chlorine interstitial defect in amorphous In-Ga-Zn oxide of metal composition In:Ga:Zn = 2:1:2, site where it relaxes to a chloride ion at charge -1, Cl bonded to Zn (2.36 Å), Zn (2.46 Å), In (2.64 Å), E_F at the conduction band bottom, against ½Cl₂ | HSE06 (relaxed in HSE06) (remark: a learned potential made the glass; not checked against measurements; one site in one model) | formation energy in charge state -1: -0.28 eV
diamond-cubic Ge in Fd-3m, N on Ge's site next to Si on Ge's site, at the measured lattice, charge +1, atom: Si with 1 N at 1.91 Å and 3 Ge at 2.47 Å, part of the defect | DFT (r2SCAN) | ground-state partial charge on silicon from Bader analysis: 0.87 e
ZnF2(101), reaction Zn* + 2 F* + 2 Hacac(g) → Zn vacancy + Zn(acac)2(g) + 2 HF(g) at a top Zn atom (originally bonded to 5 F), 1.32 nm² cell | RPBE//r2SCAN+rVV10 (remark: r2SCAN+rVV10 missed its lab check on which materials etch) | overall ΔE per removed atom: 1.53 eV
(010) YF₃, ligand transfer F* + HCl → Cl* + HF, which hands Cl to a top Y atom (originally bonded to 8 F), lateral cell area of 1.66 nm² | rev-vdW-DF2//r2SCAN+rVV10 (remark: not checked against measurements) | relative energy of the most stable bound configuration found, referenced to the separated reactants: -0.64 eV | reaction energy from the strongest-bound state located to the separated products: 0.81 eV
bare Ru(0001) surface, band of the symmetric N-H stretch of NH2 bonded to two Ru (one mode per cell) at the reacting site before the step NH2* → NH* + H* (earlier: NH2 is adsorbed alone), lateral cell size 1.0 nm² | rev-vdW-DF2 (remark: not checked against measurements) | out-of-plane IR intensity per cell: 1.3 km/mol
sublimation Li4(C4F9O)4(s) → Li4(C4F9O)4(g) (C4F9O has SMILES [O-]C(C(F)(F)F)(C(F)(F)F)C(F)(F)F), molecular crystal, sp. gr. P21/c, Z(primitive) = 4 | r2SCAN-D4//rev-vdW-DF2 (remark: the same calculation in rev-vdW-DF2 missed its lab check on differences between like compounds; the molecule's bonding changes as it leaves the crystal) | static-lattice sublimation energy: 103.0 kJ mol⁻¹ | latent heat of sublimation at 298 K, estimated by subtracting 2RT from the static energy: 98.0 kJ mol⁻¹ | dispersion component (D4) of the static energy of sublimation: 72.2 kJ mol⁻¹
the gas-phase addition MoOCl4 + H2S → Mo(OH)(SH)Cl4 | ωB97M-V//ωB97X-D3(BJ) (remark: not checked against measurements) | ΔH‡(298 K) relative to separated reactants on the singlet surface: 138.4 kJ mol⁻¹
amorphous phase of In-Ga-Zn-O with 1:4:1 cation stoichiometry, Zn atom (bonded to 3 O; to 4 O without the defect; 3.38 Å from the defect) at an O vacancy holding one H (charge +1; as H on metal; the missing O was bonded to 1 In and 2 Ga; nearest metals Ga at 2.0 Å, In at 2.1 Å, Ga at 2.2 Å, Ga at 3.1 Å and In at 3.6 Å) | DFT (r2SCAN) (remark: not checked against measurements; a learned potential made the glass; without the cell's charged background, about 0.2 eV higher per unit of positive charge; with the core hole its sign may differ) | initial-state Zn 1s core-level shift (CLS) from the mean Zn binding energy in the defect-free film: 0.79 eV | initial-state zinc 1s core-electron binding energy minus that of the same atom without the defect: 0.70 eV
alpha-cristobalite SiO₂ (101) surface, single silanol coverage 4.9 /nm², reaction O-Sb(OEt)2* + H2O → O-Sb(OH)(OEt)* + EtOH (co-reactant's ligand exchange; following O-H* + Sb(OEt)3 → O-Sb(OEt)2* + EtOH; the grafted Sb is bonded to one O of the surface), 1.63 nm² slab cell | HSE06-D3(BJ)//r2SCAN+rVV10 (remark: not checked against measurements) | adsorption energy before reaction (negative if bound): -0.77 eV | reaction energy from separated reactants to separated products: 0.27 eV | best-site reaction energy including product desorption, from separated reactants to separated products (best of the sites found): 0.12 eV | reaction energy to the adsorbed product state, referenced to the separated reactants, before desorption: 0.20 eV | product desorption energy: 0.07 eV
MeOH adsorbed on AlN(10-10), with one OH on each top Al and one H on each top N, non-dissociative adsorption, θ = 1.08 nm⁻² | r2SCAN+rVV10 (remark: the surface is metastable, as it has a lower form) | shortest H-bond length, O-H···O, measured from the adsorbate's H to the acceptor O: 1.65 Å | largest change in O-H bond length on adsorption: 0.032 Å | largest change in C-H bond length on adsorption: 0.006 Å | largest change in C-O bond length on adsorption: 0.003 Å
clean (111)-oriented Cu₂O surface, C atom (in C2H5; bonded to 3 H and C) of reacted GaEt3 (split into C4H10Ga (on O) and C2H5CuO (with CuO from the slab, with no bond to the surface)), surface coverage 0.81 nm⁻² | r2SCAN ΔSCF on r2SCAN+rVV10 geometries (remark: its lab check passed, but had no case like this; another termination may be more stable; the surface is metastable, as it has a lower form; includes a rearrangement of the slab; other products may be lower) | E_B(C 1s) (adsorbate-free surface E_vac = 0, calibrated to one experimental line): 289.60 eV
crystalline InAlP₂ (P-4m2) with 6.8×10²⁰ cm⁻³ of Ge impurities at 6.25% In-site occupancy, ordered alloy phase, periodic dopants in the neutral charge state, undoped r2SCAN lattice vectors, spin-orbit effects omitted | TASK on r2SCAN geometries (remark: not checked against measurements) | folding-corrected conduction band slope dE/dk relative to the undoped band's, at the energy one electron per dopant would fill up to: 0.97 | unfolded CB spectral weight at E_F assuming 1 e⁻ per dopant: 95 % | Ge character of the CB (at E_F for 1 e⁻ per dopant): 4.5 % | contribution of the replaced host atom to the conduction band before doping, at the Fermi level for one electron per dopant: 2.7 %
decomposition of chemisorbed or physisorbed RuH₂(PF₃)₂ to surface-bound RuH(PF₃)₂ and H on Al/Ru-terminated RuAl(110) | harmonic transition-state theory on optB88-vdW//rev-vdW-DF2 (remark: the same calculation in rev-vdW-DF2 missed its lab check on barriers) | base-10 logarithm of the per-site reverse rate constant in s⁻¹ at 300 °C and unit coverages: 9.6
amine-functionalized monoclinic HfO₂(001) bearing 3.8 bridging NH₂ and 3.8 bridging OH groups per square nanometer, Cl atom (bonded to Hf of the surface; accepting an H bond from N) of reacted Cl2 (split into Cl (on Hf) and Cl (on N)), surface coverage 0.95 nm⁻² | HSE06 ΔSCF on r2SCAN+rVV10 geometries (remark: not checked against measurements; the surface is metastable, as it has a lower form; other products may be lower) | ΔBE(Cl 2p3/2) vs. Cl bonded to Cl in Cl₂(g): -5.73 eV
cleavage of the Cd–Se bond by H₃PO₄ in water for the Cd(OH)(H₂O)₂-SeH cluster model of CdSe, with 3 extra water molecules treated explicitly, 1 mol L⁻¹ etchant, direct pathway involving no adduct | ωB97M-V/C-PCM//B3LYP-D4 (remark: this method missed its lab check; the change with temperature is unreliable; the metal has fewer neighbors than in many solids, so may react far more easily than its film; the metal may hold too few waters; ωB97M-V's barriers on metals are below measured ones) | lg(k/s⁻¹) per bond from Eyring theory at 80 °C and c(etchant) = 1 mol/L: 5.8 | lg(k/s⁻¹) per bond from Eyring theory at 160 °C and c(etchant) = 1 mol/L: 7.4
third intermediate in the aqueous cleavage of the Ta-O bond of TaO(OH)2-OTaO(OH)2 (a cluster model of Ta2O5) by H2O2 (keeping its O-O bond), 3 further explicit waters, etchant at 1 mol/L, a path on which the metal first binds the new group; at this point: with the bond whole and a new group other than water on the metal | ωB97M-V/SMD//B3LYP-D4 | Wiberg bond index of the Ta–O bond to the leaving group: 0.51
[Fe(CN)(H₂O)₅]²⁺ + CN⁻ = [Fe(CN)₂(H₂O)₄]⁺ + H₂O (aqueous), ligand, in any protonation state: cyanide | ωB97M-V/C-PCM//B3LYP-D4 with no outer waters (remark: the same calculation in ωB97M-V/SMD missed its lab check) | log₁₀ K_bind (25 °C): 11.4
niobium disilicide in No. 180, vacancy-mediated Cr diffusion, replacing niobium, with a niobium-site vacancy as its partner | RPBE on r2SCAN geometries | magnetic moment of Cr at the transition state: 0 Bohr magnetons
a single Pt adatom at a B step (with a triangular microfacet) of Al(111) | transition-state theory on r2SCAN+rVV10 (remark: this method missed its lab check on barriers; the adatom is metastable, as it's lower once it enters or rearranges the surface; the prefactor is assumed, and may be tenfold off; only a scale, as the barrier is under 3 kT) | Γ_ex per path for step descent at 25 °C: 1.7e+11 s⁻¹ | Γ_ex per path for step descent at 100 °C: 2.8e+11 s⁻¹ | Γ_ex per path for step descent at 250 °C: 5e+11 s⁻¹ | Γ_ex per path for step descent at 400 °C: 7e+11 s⁻¹
a-InGaZnO₄ (low density, 5.53 g/cc), O atom (bonded to 2 In and 1 Ga; 3.04 Å from the defect) at an O vacancy with one H 2.2 Å away (charge -1; as H on metal; the missing O was bonded to 2 In and 1 Ga; the metals nearest to the vacant site are In at 1.4 Å, In at 1.9 Å, Ga at 2.9 Å, Zn at 3.0 Å and Ga at 3.1 Å) | DFT (r2SCAN) (remark: such values missed their lab check; a learned potential made the glass; it may ionize in a larger cell; metals trap two of the electrons, and in HSE06 such forms are almost never as stable as charge +1) | nuclear quadrupole coupling constant C_Q of ¹⁷O: 5.79 MHz | η (EFG): 0.18
amorphous phase of In-Ga-Zn-O with 2:1:3 cation stoichiometry, O atom (bonded to 2 In and 2 Zn; 2.79 Å from the defect) at an O vacancy (charge +2; the missing O was bonded to 2 Ga and 2 Zn; nearest metals Ga at 1.9 Å, Zn at 2.4 Å, Ga at 2.4 Å, Zn at 2.5 Å and Zn at 3.6 Å) | DFT (r2SCAN) (remark: such values missed their lab check; a learned potential made the glass; includes a lasting rearrangement of the glass; the sign means little, as η is near 1) | nuclear quadrupole coupling constant C_Q of ¹⁷O: -1.53 MHz | η (EFG): 0.98
HZO in No. 7, W_Hf–Va_O, polar orthorhombic phase, Hf and Zr in alternate (001) planes, charge 0, spin 1, on the O site with 2 Hf and 2 Zr at a mean 2.19 Å, about C1 symmetry, nucleus: O with 1 W at 2.07 Å, 1 Hf at 2.12 Å and 1 Zr at 2.12 Å, 2.07 Å from the atom with the most spin | hybrid DFT (HSE06) | PAW-sphere p spin population of the atom: 0.014 electrons
Zr₂Al₂O₇ in non-crystalline form, one triplet O2 molecule, at the minimum-energy site of one simulation cell, centre 2.56 Å from the closest atom of the guest-free glass, closest contact O···Al = 2.24 Å | r2SCAN+rVV10 (remark: not checked against measurements; a learned potential made the glass; the search can miss sites where the gas takes an electron or reacts) | gas insertion energy E_ins (w.r.t. the free gas, negative for binding): 0.74 eV | zero-point energy correction to the solution energy: 0.06 eV
c-boron nitride, N_B center, total magnetic moment 1 μB for q = +1 and 0 μB for q = 0 | hybrid DFT (HSE06) (remark: such energies were too low in their lab check) | vertical emission energy for recombination of a conduction band electron with the defect in charge state +1: 2.05 eV | optical ionization energy (vertical) for electron detrapping from charge 0: 3.98 eV | vertical photoluminescence energy for hole capture at charge 0: 1.81 eV | vertical photoionisation energy for hole release from charge state +1: 3.74 eV
gaseous OsO3(NH2NH)(OH) | ωB97X-D3(BJ) (remark: a species has a lower, rearranged form) | electric dipole magnitude: 1.76 D
the gas-phase ion-pair formation e⁻ + Mg(OAc)2 → Mg(OAc)⁺ + OAc⁻ + e⁻ | CCSD(T)//ωB97X-D3(BJ) (remark: not checked against measurements) | thermochemical threshold at 0 K: 9.15 eV
cobalt in No. 194, step running along the [-12-10] direction on the (10-10) facet, (20-21) vicinal slab, no reconstruction, step height 1 layer, terrace width 7.9 Å, short first interlayer spacing on the terrace, second-lowest-energy step-edge termination (PBEsol), minimum coordination number 6 at Co | RPBE on rescaled PBEsol geometries (remark: the same calculation in r2SCAN+rVV10 missed its lab check) | energy to form one repeat length of step edge: 552 meV | E_step per unit length: 219.7 meV/Å
gas-phase DEA pathway from ScCl₃(AsH₃) to Cl plus a ScCl₂(AsH₃)⁻ ion consisting of weakly bound subunits | r2SCAN-D4//ωB97X-D3(BJ) (remark: not checked against measurements; another form is lower in this method) | thermochemical threshold at 0 K: 4.49 eV
Sb at the Σ13 (320)[001] symmetric tilt grain boundary in fcc Cu, one solute atom per 0.69 nm² | DFT (PBEsol) (remark: only its sign in r2SCAN was checked against measurements) | solute-induced change in the work of separation per solute atom in the Rice-Wang model, solute staying where cleavage leaves it (negative = embrittling): -0.86 eV
hydrogen interstitial defect in amorphous In-Ga-Zn oxide of metal composition In:Ga:Zn = 1:1:2, independent structural model 4 with 162 atoms | HSE06 + transition-state theory with r2SCAN prefactors (remark: a learned potential made the glass; the activation energy is too high, to judge by measurements) | defect diffusivity at 100 °C in charge state +1, as log10(D in cm²/s): -20.8 | defect diffusivity at 200 °C in charge state +1, as log10(D in cm²/s): -16.7 | defect diffusivity at 300 °C in charge state +1, as log10(D in cm²/s): -14.1 | defect diffusivity at 400 °C in charge state +1, as log10(D in cm²/s): -12.2
decomposition of the AlH adsorbate to Al and H adatoms on platinum (111) | RPBE//rev-vdW-DF2 (remark: no saddle, as the path falls straight to the products) | maximum energy along the proposed reaction path, relative to the adsorbed reactant: 0.38 eV
silicon carbide in No. 186, interstitial N at the C core of the vacancy-type Frank partial dislocation, 4H polytype, b = 1/4[0001], ξ along ⟨11-20⟩, faulted (0001) plane, lowest-energy core among those searched, 12.3 Å line length per defect | DFT (r2SCAN) | shortest interatomic distance to N at the core in charge state +1: 1.38 Å | Löwdin charge on N at the dislocation core in charge state +1: -0.68 e | distance from the dislocation core center to the most stable site, q = +1: 2.1 Å | percentage excess in Voronoi volume, in the pristine core, at its preferred site in charge state +1: 2.9 %